a Se vacancy near the interface of amorphous HfO2 on monolayer WSe2 (1.6 Å from interface 2 on the monolayer WSe2 side, 3-fold W-coordinated site) was studied in r2SCAN+rVV10 (remark: one site in one model; one charge is only metastable; the same calculation in HSE06 missed its lab check), where its ε(-1/-2) − E_VBM (monolayer WSe2) equals 1.51 eV.